Calculated properties

Within r²SCAN+rVV10, the (10-13) surface of CdTe3 (P-3m1) (remark: perhaps lowered by a distortion) is found to have an E_surf of 0.07 J/m^2.

Cs2KGaF6 (R-3m) was studied in r²SCAN+rVV10, where its magnetization M equals 0.00 μB/atom.

Within the study of a defect (r²SCAN, against HSE06's band edges, with one trapped carrier's self-interaction removed), Ga on Ge's site in RbGeON (Ima2) is found to have a formation energy of the dopant with the Fermi level at midgap of 1.20 eV.

Within r2SCAN, tetragonal intermetallic TiFe4Co4 (I4/mmm, tetragonal) is found to have a site magnetic moment (max.) of 2.89 μ_B, a saturation magnetisation μ_0M_s of 1.86 T, an absolute value of the spin polarization at EF of 37 % and an energetic preference for ferromagnetism over the lowest-lying alternative ordering of 207 meV per magnetic atom.